formula  space group  system  functional  remark  energy relative to the C2/m ordering with 65% unlike pairs [meV per atom]
WSeS  C2/m, #12  -  GFN1-xTB (tight binding)  doubtful: it relaxed to a cell whose proportions differ from the given one's by over 8%  25.43
WSeTe  C2/m, #12  ordered, space group C2/m, 55% unlike pairs  rev-vdW-DF2  -  -1.106